Simulation summary

r2SCAN+rVV10 run on SnAg₂BaSe₄ (space group I222) finished: Vzz(Ag) = -13.6 ×10²¹ V/m², ηQ(Ag) = 0.44, Vzz(Ba) = -2.28 ×10²¹ V/m², ηQ(Ba) = 0.53, absolute value of eQV_zz/h at the barium nucleus = 13.0 MHz, highest ν_NQR(Ba) = 6.80 MHz
r²SCAN run on Co₄LaCaSi₂ (space group P6̄m2) finished: Vzz(Ca) = -4.64 ×10²¹ V/m², ηQ(Ca) = 0.00, absolute value of eQV_zz/h at the calcium nucleus = 4.58 MHz, highest ν_NQR(Ca) = 0.982 MHz, Vzz(La) = -19.9 ×10²¹ V/m², ηQ(La) = 0.00